Substitutional S on the O site (S(O)) in Sc₃PdO [Cmcm] (1 out of 6) was studied in hybrid DFT (HSE06), where its substitutional energy equals 2.58 eV.
Ti₂ZnGe₃ [Amm2] was studied in r²SCAN+D3(BJ), where its DOS near EF (about ±0.2 eV) equals 0.469 states/eV per atom.
Within HSE06+D3(BJ), a neutral missing Se atom (v(Se)) (site 2 of 4) in Ga₈TeSe₄S₃ [P3m1] (calculated in a cell of 48 atoms) is found to have a calculated largest energy gap near the Fermi level of 0.321 eV and a calculated energy gap between occupied and unoccupied states of 0.321 eV.
Within DFT (LDA), substitutional S on the N site (S(N)) (next to 1 Nb, 1 Ta and 4 Ti) in Ti₂TaNbN₄ [I4/mmm] (1 out of 20) (remark: doubtful: it includes the strain energy of another functional's geometry) is found to have a substitutional energy of 2.83 eV.
Within GLLB-SC, MgCdTeS [Cm] (remark: doubtful) is found to have a hole eff. mass (directional harmonic avg.) of 0.664 m_e.
Substitutional Sb on the As site (Sb(As)) in Y₂ScAs₂ [P4/mbm] (1 out of 12) was studied in SevenNet-0 (machine-learned potential), where its substitutional energy equals 0.73 eV.
Within PBEsol+DMFT, Pt₅Ni₇ [C2/m] is found to have a calculated band gap of 0.00 eV.
Within PBEsol+DMFT, Si substituting for C (site 1 of 4) in Ta5Ti2C7 [R-3m] (14.3% Si) is found to have a largest local d moment surviving at long times in the paramagnet of 0.037 Bohr magnetons and a largest instantaneous d-shell magnetic moment of 1.497 Bohr magnetons.
GdPd₂O₄ [I4₁/a] was studied in HISS, where its highest spin moment of any atom equals 6.940 Bohr magnetons.
Within DFT (r2SCAN), substitutional Ge on the Sn site (Ge(Sn)) in AuAgSn₄ [C2/m] (1 out of 16) is found to have a substitutional energy of 0.41 eV.
Within rMS-RPBEl, La₂PtPd [R3̄m] is found to have a calculated band gap of 0.00 eV.
Ni₈P [I4/mmm] was studied in PBEsol+DMFT, where its largest local d moment surviving at long times in the paramagnet equals 0.202 Bohr magnetons and its largest instantaneous d-shell magnetic moment equals 1.031 Bohr magnetons.